compound  symmetry  theory  remark  mixing energy relative to InAl₂P₃ and InGa₂P₃ in the Cc structure [meV/atom]
In2AlGa3P6  P1  HSE06  doubtful: it includes the strain energy of another functional's geometry  0.790
In2Al3GaP6  P1  HSE06  doubtful: it includes the strain energy of another functional's geometry  0.610